DFT results

| Formula | Space group | System | Method | Remark | Result |
|---|---|---|---|---|---|
| Zn5CdSiO8 | Immm, orthorhombic | - | WC | doubtful: it includes the strain energy of another functional's geometry | E_f -1.55 eV/atom |
| HfZrSiO6 | P3m1, trigonal | - | r2SCAN+rVV10 | - | effective mass of electrons 1.53 m_e |
| Y4SiO8 | C2/m, monoclinic | at 1.5 GPa | HSE06@PBE | - | theoretical E_gap 5.19 eV |
| In7NSb6 | R3m | - | DFT-r2SCAN | - | density of electronic states g(E) within roughly 0.4 eV on either side of the Fermi level 0.122 states/eV per atom |
| Ta2TiSiC4 | P3m1, trigonal | P3m1 order with 30% unlike pairs | DFT-PBEsol | - | E_f -0.03 eV/atom |
| Co4ZnSi3 | R3, rhombohedral | -2.4% biaxial strain in the (0001) plane | PBEsol+DMFT | - | maximum PM-phase persistent d-shell moment 0.216 Bohr magnetons; highest instantaneous on-site magnetic moment of the d electrons 1.328 Bohr magnetons; quasiparticle mass renormalization 1.407 |
| CoPt7 | I4/mmm, tetragonal | +1.6% biaxial strain in the (001) plane | SOGGA | - | net magnetization 0.45 μ_B/atom |
| CoPd5 | Cmmm, orthorhombic | - | PET-OMat-S (machine-learned potential) | - | volume per atom 14.7 A^3/atom |